A two-dimensional (2D) nanosheet of NbSe₂ (niobium(IV) selenide) (in-plane strain: +0.75%, biaxial) was studied in PBE, where its electron work function equals 5.57 eV.

GaPO₄ (gallium(III) phosphate) (#82) was studied in PBE, where its shear modulus (VRH average) equals 19.80 GPa, its Hill-averaged Young's modulus equals 47.54 GPa, its C11 equals 58.72 GPa, its C12 equals -7.72 GPa and its C13 equals 22.61 GPa.

ordered Mg₀.₂₅Hg₀.₂₅Zn₀.₅Te (#115) ([100] axis strained uniaxially by -2.25%) was studied in PBE, where its electron effective mass m* equals 0.07 m_0.

Hf₃CN₂ (#71) was studied in PBEsol, where its V/N equals 11.6 Å³ per atom.

Within WC, Mn₂SnS₄ (#65) (-2.4% equibiaxial strain in (001)) is found to have a largest atomic spin magnetic moment of 4.179 μB.

Within SevenNet-0 (machine-learned potential), ordered Hg₀.₁₂₅Cd₀.₈₇₅S₀.₇₅Te₀.₂₅ (#156) is found to have a bulk modulus B_0 of 44 GPa.

Within r²SCAN, Si6C4SnGe (P1) (-0.5% biaxial strain in the (001) plane) is found to have a cell parameter a of 3.178 Å, a lattice parameter b of 5.631 Å, a c-axis lattice parameter of 9.259 Å, a volumetric mass density of 4.149 g/cm³, an average nearest-neighbor distance ⟨d_NN⟩ of 2.000 Å and a min. Sn–1NN distance of 2.472 Å.

Within SCAN, InSb (indium monoantimonide) (#123) (remark: doubtful) is found to have a mean carrier speed at the Fermi energy of 9.233 10⁵ m/s.

6H-carborundum (#186) (-1% equibiaxial strain in (101̄0)) was studied in HSE06@PBE, where its calculated direct band gap equals 4.122 eV. In the lab, unstrained SiC (3C, F-43m) shows a smallest direct gap of 6.0 eV (298 K).

Within PBE+D3(BJ), Mg₂CaCl₆ (#12) is found to have an electron effective mass m* of 0.62 m_0.

Within PET-MAD-S 1.6 (machine-learned potential), Ta₂CAl (#166) is found to have a V/N of 14.3 Å³ per atom.

Within PET-OMat-S (machine-learned potential), RbHgBr₃ (#221) is found to have a shear modulus (VRH average) of 7.66 GPa, a Hill-averaged Young's modulus of 20.61 GPa, a C11 of 36.47 GPa, a C12 of 15.00 GPa, a C44 of 6.10 GPa and a ν_VRH of 0.345.

Within PET-MAD-S 1.6 (machine-learned potential), ordered GeTe₀.₂₅Se₀.₇₅ (#160) ([0001] axis strained uniaxially by +1.2%) (remark: doubtful: it relaxed to a cell whose proportions differ from the given one's by over 8%) is found to have a V/N of 25.5 Å³ per atom.

Within PET-OMat-S+D3(BJ) (machine-learned potential), BiSbSeTe₂ (#8) is found to have a formation energy of -0.22 eV/atom.

ordered InSe₀.₅S₀.₅ (#164) was studied in PBE0@PBE, where its calculated E_gap equals 1.91 eV.

Within PBEsol, AgLuS₂ (#166) is found to have a calculated direct band gap of 2.130 eV.

HgV₂S₄ (#227) was studied in PBEsol, where its near-Fermi-level density of states (DOS, window half-width ≈ 0.4 eV) equals 0.797 states/eV per atom, its spin polarisation in the vicinity of the Fermi level equals 92.19 % and its largest atomic spin magnetic moment equals 1.814 μB.

Within HSE06@PBE, In₄GaAlP₆ (#6) ([100] axis strained uniaxially by +1.5%) is found to have a calculated E_gap of 1.45 eV.

Mg₂OsH₆ (#225) (-1.5% equibiaxial strain in (111)) was studied in HSE06@PBE, where its calculated E_gap equals 4.64 eV.

Within rev-vdW-DF2, ordered GeS₀.₂₅Se₀.₅Te₀.₂₅ (#6) (+2% (001) biaxial strain, out-of-plane dimension fixed) is found to have an average nearest-neighbor distance ⟨d_NN⟩ of 2.559 Å, a min. Ge–1NN distance of 2.408 Å and a longest Ge bond length in the first coordination shell of 2.828 Å.

TiN (titanium(III) nitride) (#225) (lattice parameters set to HfN values) was studied in PBE (remark: without LO-TO splitting), where its highest optical phonon frequency at Γ equals 295 cm⁻¹.

Ca₂Pd₂Ge (#43) (+1% (100) biaxial strain, out-of-plane dimension fixed) was studied in CHGNet 0.3.0 (machine-learned potential), where its E_strain equals 1.484 meV atom⁻¹ and its mean in-plane stress (negative in compression) equals 1.027 GPa.

MgCdZnO₃ (#8) (strained +4.5% in shear between [010] and [001]) was studied in PBEsol (remark: without LO-TO splitting), where its highest optical phonon frequency at Γ equals 531 cm⁻¹.

A two-dimensional (2D) nanosheet of CdI₂ (cadmium diiodide) was studied in HSE06@PBE, where its calculated E_gap equals 3.37 eV.

Rb₃TaO₈ (#121) (lattice parameters set to Cs₃TaO₈ values) was studied in HSE06@PBE, where its calculated direct band gap equals 5.446 eV.

Pb₂HfSnO₆ (#99) (+1% equibiaxial strain in (001)) was studied in PBEsol, where its lattice strain Δd/d_0 of the (001) planes equals -0.713 %.

Within PBE, Zr₃MoN₄ (#65) is found to have a near-Fermi-level density of states (DOS, window half-width ≈ 0.2 eV) of 0.306 states/eV per atom.

Within r²SCAN, LaNaTa2O7 (I-4m2) is found to have a formation energy of -3.18 eV/atom.

Within rev-vdW-DF2, Cd3ZnS4 (P3m1) (remark: without LO-TO splitting) is found to have a highest optical phonon frequency at Γ of 315 cm⁻¹.

Within LDA, HgBr (I4/mmm) is found to have a calculated E_gap of 1.43 eV.

Ni₂AgTe₄ (#227) was studied in PET-OMat-S (machine-learned potential), where its minimum optical phonon frequency ω_min at the Γ point (imaginary modes negative) equals 59.55 cm⁻¹.

Within PBE, cubic BaTiO3 (Pm-3m) (+2.25% shear strain between [001] and [110]) is found to have an average nearest-neighbor distance ⟨d_NN⟩ of 2.170 Å, a min. Ti–1NN distance of 2.008 Å and a longest Ti bond length in the first coordination shell of 2.008 Å.